Crystal & Symmetry & Theory & Length of lattice vector a [Å] & c lattice constant [Å] & Volumetric mass density [g/cc] & Average nearest-neighbor distance [Å] \\
\hline
CdHgS2 & No. 123 & r2SCAN & 3.887 & 5.499 & 7.539 & 2.748 \\